DFT results

MACE-MPA-0 (machine-learned potential) gives Rh2Co2TiMg3 (No. 115) an alloy formation enthalpy from the P4/mmm parent compounds Mg3TiRh4 and Mg3TiCo4 of 2.435 meV/atom.